Simulation summary

Crystal & Case & Method & Remark & Defect level (+7/+6) above E$_{V}$ of a-In$_{2}$O$_{3}$ [eV] \\
\hline
O-site N near the a-HfO$_{2}$/a-In$_{2}$O$_{3}$ interface & at a depth of 2.3 Å in amorphous In$_{2}$O$_{3}$ from interface 1 & r2SCAN & one site in one model; a metastable level in HSE06; the glass itself may hold the carrier; includes a wider rearrangement of the stack; an unsure charge correction; its depth differs with its charge; the same calculation in HSE06 missed its lab check & 0.34 \\